Task: estimate the r2SCAN+D3(BJ) result for a neutral Rb vacancy in vacancy-ordered double perovskite Rb2ZrCl6 (space group Fm-3m) (36-atom cell, from the pure elements) (remark: doubtful: it includes the strain energy of another functional's geometry).
Answer: energy of formation 6.17 eV

Q: What does r2SCAN+rVV10 give for Pt on the Ni site (Pt$_{\mathrm{Ni}}$) in Cu$_{2}$MoNi (space group P4mm) (1 in every 8 substituted)?
A: The density of states within about 0.4 eV of the Fermi energy is 0.634 states/eV per atom.

Q: What does GW (G₀W₀@r2SCAN) give for Br$_{2}$CsIn (space group C2/c)?
A: The calculated maximum gap around the Fermi energy is 3.998 eV and the calculated electronic gap between occupied and empty levels is 3.998 eV.

Task: estimate the HISS+SOC result for the (101) surface plane of CoNb$_{2}$ (space group I4/mcm) (9.6 Å thin film) (remark: doubtful: it includes the strain energy of another functional's geometry).
Answer: surface energy σ 2.91 J/m2

Task: estimate the r2SCAN result for the (010) surface plane of GeSeSnTe (space group Cc) (4.2 Å thin film).
Answer: valence band maximum below the vacuum level 4.85 eV

Q: What does r2SCAN give for HfNZr$_{4}$ (space group P$\bar{1}$)?
A: The length of lattice vector a is 5.656 Å, the unit-cell edge length b is 6.121 Å, the c-axis length is 7.670 Å, the calculated density is 7.737 g cm⁻³, the avg. NN distance r$_{NN}$ is 2.407 Å and the shortest interatomic distance d$_{min}$ is 2.249 Å.

Task: estimate the vdW-DF-cx result for a neutral Rh monovacancy (V$_{\mathrm{Rh}}$) in Rh$_{3}$Ru (space group Pm$\bar{3}$m) (rhodium-rich, 32 atoms/cell) (remark: doubtful: it includes the strain energy of another functional's geometry).
Answer: energy of formation 2.55 eV

Task: estimate the WC result for LaPtGe3 (space group I4mm).
Answer: density of states within about 0.2 eV of the Fermi energy 0.270 states/eV per atom

Task: estimate the PBEsol result for a (110) film of Cu$_{2}$GdIn (≈9 Å thick, Gd → Lu substitution at the outermost Gd sites).
Answer: density of states within about 0.2 eV of the Fermi energy 0.574 states/eV per atom, spin polarization near the Fermi level -1.59 % and largest local spin magnetic moment μ$_{spin}$ 6.990 μ_B

Q: What does r2SCAN give for a neutral Sr monovacancy (V$_{\mathrm{Sr}}$) in MgS$_{3}$Sr$_{2}$ (space group P$\bar{3}$m1) (24-atom host supercell) (remark: doubtful: the moment doesn't fit the electron count, so bands are partly filled on this k-mesh)?
A: The total spin magnetic moment of the cell is 1.889 μ_B and the largest local spin magnetic moment μ$_{spin}$ is 0.236 μ_B.

Task: estimate the PBEsol result for Be$_{6}$Hg$_{2}$MgTe$_{12}$Zn$_{3}$ (space group Cm).
Answer: reciprocal of the direction-averaged inverse hole effective mass 0.434 mₑ and E$_{mix}$ (ref. Be$_{3}$HgZn$_{2}$Te$_{6}$ and Be$_{3}$HgMg$_{2}$Te$_{6}$, both P3m1) 2.626 meV/atom

Task: estimate the r2SCAN+rVV10 result for a sheet of CSb$_{2}$Ta$_{2}$ (space group R$\bar{3}$m) (layer number N = 1) (remark: doubtful).
Answer: work function Φ 4.55 eV